a mean-field microkinetic model on optB88-vdW//rev-vdW-DF2 (worse than guessing on published processes) run on thermal atomic layer deposition of W on W(110) using W((CH₃)₃CN)2(N(CH₃)₂)2 followed by H₂O, doses: 10 Pa for 2 s then 100 Pa for 10 s, with 5 s purges (remark: this model missed its lab check; the model has no sink for the precursor's carbon, so any that stays limits growth; saturation is unsure, as dense layers rebuild the surface; no growth of W; that may be false, as this functional puts deposition too far uphill) finished: net number of W atoms deposited per unit area per cycle at 400 °C = 0.040 atoms/nm²